r2SCAN ΔSCF on HSE06 geometries predicts that an N atom (bonded to 3 Si at 1.71 to 1.80 Å; 0.0 Å from the defect's centre; 3.2 Å into the amorphous Si3N4 from the interface at the Ga face (0001) of GaN) at an N dangling bond (backed by two Si) (charge -1; 3.2 Å into the amorphous Si3N4 from the interface at the Ga face (0001) of GaN) in a stack of Si3N4/GaN (polar faces) (remark: atoms' shifts narrowly missed their lab check; one small model of the interface; the defect has rebonded away from its first site) has a N 1s core-level shift relative to the same atom in the defect-free structure of -0.99 eV.